{"formula": "ZrCl4 on the pristine trigonal α-quartz SiO2 (0001) surface closed by siloxane bridges", "case": "adsorbed without dissociation, 0.70/nm²", "xc": "r2SCAN+rVV10", "nearest nonbonded approach of adsorbate Zr to surface O [angstrom]": 3.57, "maximum change in Zr–Cl bond length upon adsorption [angstrom]": 0.005}